| crystal | space group | case | theory | work function [eV] |
|---|---|---|---|---|
| MoSi2-type Hf2Cu | I4/mmm | (110) surface plane | r2SCAN+rVV10 | 4.1 |
| ThGa | Pnma | (010) surface plane | GGA-PBE | 3.5 |
| HfIrPt | Pnma | (100) surface plane | r2SCAN meta-GGA | 4.2 |
| Ba2PtAg | P2_1/m | (10-2) surface plane | r2SCAN meta-GGA | 2.3 |
| PaTe | Pm-3m | (110) surface | r2SCAN+rVV10 | 3.0 |
| KLaIr4Ga4 | P4/mmm | (001) surface plane | GGA-PBE | 2.1 |
| Ca3Cu2Si2 | C2/m | (100) surface | r2SCAN meta-GGA | 2.2 |
| PdAu | Pmma | (001) surface | r2SCAN meta-GGA | 5.4 |